DFT results

With rev-vdW-DF2, we obtain for CH₂CNH/NiSi(010) (Ni/Si-terminated, axis convention b < a < c) a shortest bond from adsorbate C to surface Ni of 2.17 Å, a shortest bond from adsorbate C to surface Si of 1.90 Å, a shortest bond from adsorbate N to surface Si of 1.77 Å, a C-H bond length within the adsorbate of 1.09 Å, a C-C bond length within the adsorbate of 1.40 Å and a C-N bond length within the adsorbate of 1.38 Å.